Calculated properties

Task: estimate the DLPNO-CCSD(T)/CBS//B3LYP-D4 plus ωB97M-V/SMD solvation result for the aqueous cleavage of the Si-As bond of SiH2(OH)-AsH2 (a cluster model of arsenic-doped silicon) by acid hydrolysis with H3O⁺ (3 further explicit waters, etchant at 1 mol/L, associative path) (remark: this method missed its lab check; the vibrations don't confirm a saddle; probably too high, as the hydronium must stay beside the bond).
Answer: Gibbs energy of the third transition state relative to the separated reactants (Si-As breaks and H transfer, 25 °C) 49.3 kJ/mol

Q: What does ωB97M-V/SMD//B3LYP-D4 give for the aqueous cleavage of the Si-Si bond of SiH(OSiH3)2-SiH3 (a cluster model of silicon's native oxide) by water (helped by NH3) (3 further explicit waters, etchant at 1 mol/L, associative path) (remark: this method missed its lab check; in ωB97M-V/SMD it lies below a neighboring minimum, so is no barrier from that side)?
A: The Gibbs energy of the third transition state relative to the separated reactants (H transfer, 25 °C) is 15.8 kJ/mol.

Task: estimate the ωB97M-V/C-PCM//B3LYP-D4 result for the aqueous Hf(OH)3-OHf(OH)3 + HF reaction (Hf–O cleavage, HfO2 cluster model) (no further explicit waters, etchant at 1 mol/L, a path on which the metal first binds the new group) (remark: this method missed its lab check; in ωB97M-V/SMD it lies below a neighboring minimum, so is no barrier from that side; includes the metal's uptake of water; the metal may hold too few waters; forms with a further bridge, which can be much lower, were left out).
Answer: Gibbs energy of the third transition state relative to the separated reactants (Hf-O breaks, 25 °C) -14.3 kJ/mol

Task: estimate the PBE0-D3(BJ)/SMD//B3LYP-D4 result for the aqueous cleavage of the Ti-O bond of TiF3-OSi(OH)3 (a cluster model of a silicate of Ti) by HF2⁻ (3 further explicit waters, etchant at 1 mol/L, a path on which the metal first binds the new group) (remark: this method missed its lab check; in ωB97M-V/SMD it lies below a neighboring minimum, so is no barrier from that side; includes the metal's uptake of water; the metal may hold too few waters; forms with a further bridge, which can be much lower, were left out).
Answer: Gibbs energy of the third transition state relative to the separated reactants (H transfer, 25 °C) -75.9 kJ/mol

Q: What does r²SCAN-D4/SMD//B3LYP-D4 give for hydrolysis of the Si–Ge bond in the SiGe cluster model SiF3-Ge(GeH3)3 by H2O in aqueous solution (3 further explicit waters, in pure water, associative path) (remark: this method missed its lab check; in ωB97M-V/SMD it lies below a neighboring minimum, so is no barrier from that side)?
A: The Gibbs energy of the third transition state relative to the separated reactants (H transfer, 25 °C) is 25.0 kJ/mol.

Q: What does PBE0-D3(BJ)/SMD//B3LYP-D4 give for aqueous-phase scission of the silicon–oxygen bond in SiF3-OSi(OH)3 (a molecular model for SiO2) by the F⁻ ion (4 further explicit waters, etchant at 1 mol/L, associative path) (remark: this method missed its lab check; in ωB97M-V/SMD it lies below a neighboring minimum, so is no barrier from that side)?
A: The Gibbs energy of the third transition state relative to the separated reactants (2 H transfers, 25 °C) is -4.9 kJ/mol and the Gibbs energy of the fourth transition state relative to the separated reactants (H transfer, 25 °C) is -9.4 kJ/mol.

Q: What does PBE0-D3(BJ)/SMD//B3LYP-D4 give for the aqueous cleavage of the Si-N bond of Si(OSi(OH)3)(OH)2-NHSiH3 (a cluster model of nitride with silica on it) by F⁻ with NH4⁺ (3 further explicit waters, etchant at 1 mol/L, its parts already together, associative path) (remark: this method missed its lab check; in ωB97M-V/SMD it lies below a neighboring minimum, so is no barrier from that side)?
A: The Gibbs energy of the third transition state relative to the separated reactants (H transfer, 25 °C) is 18.1 kJ/mol and the Gibbs energy of the fourth transition state relative to the separated reactants (Si-N breaks, 25 °C) is 25.3 kJ/mol.

Task: estimate the ωB97M-V/SMD//B3LYP-D4 result for Si-O bond breaking by H3PO4 in the water-solvated Si(CH3)F2-OSiH3 cluster model of a low-permittivity organosilicate (3 further explicit waters, etchant at 1 mol/L, associative path) (remark: this method missed its lab check; in ωB97M-V/SMD it lies below a neighboring minimum, so is no barrier from that side).
Answer: Gibbs energy of the third transition state relative to the separated reactants (Si-O breaks, 25 °C) 59.9 kJ/mol